Computed values

At the MS2 level, Al3InPAsSb2 [Cm] (remark: doubtful: it includes the strain energy of another functional's geometry) shows an E$_{mix}$ (ref. In$_4$PAsSb$_2$ and Al$_4$PAsSb$_2$, both I$\bar{4}$2m) of 2.082 meV per atom.